DFT results

- orthorhombic ZrMnZn$_{2}$Cu$_{2}$ (space group #44): PBEsol mean distance from Cu to its 6 nearest neighbours 2.454 Å
- orthorhombic ScPdCu$_{2}$Ni$_{2}$ (space group #44): r²SCAN mean distance from Cu to its 6 nearest neighbours 2.397 Å